Simulation summary

COOH on Cp-precovered Ru(10-15) (1.8 Cp/nm²), simulation cell of 1.69 nm² in the surface plane by rev-vdW-DF2 -> closest O(ads)–Ru(surf) contact 2.13 Å, closest C(ads)–Ru(surf) contact 2.03 Å, maximum O–C bond distance in the adsorbate 1.35 Å, internal O-H bond length of the adsorbate 0.99 Å